Calculated properties

| Compound | Method | Remark | Result |
|---|---|---|---|
| interstitial hydrogen in amorphous indium gallium zinc oxide (In:Ga:Zn = 5:1:3) | HSE06 | a learned potential made the glass; not checked against measurements | standard deviation over sites of the lowest single-hop barrier (charge +1, the proton moves to another O) 0.23 eV |
| oxygen interstitial defect in a-Ga-Zn-O, Ga/Zn = 1/2 | r2SCAN | a learned potential made the glass; not checked against measurements; it may sooner change its charge at most sites; a lower hop is often missed | standard deviation over sites of the lowest single-hop barrier (charge 0, the O-O bond passes to another pair of O) 0.31 eV |